DFT results

| Formula | Space group | Functional | Mean atomic volume [Å3/atom] |
|---|---|---|---|
| InAuSr | Pnma | HSE06 hybrid DFT | 26.6 |
| Bi2SnCd | P4/mmm | rVV10 | 30.1 |
| Ta8V | I4/mmm | DFT (PBEsol) | 17.2 |
| Ga3N2As | R3 | r2SCAN meta-GGA | 14.8 |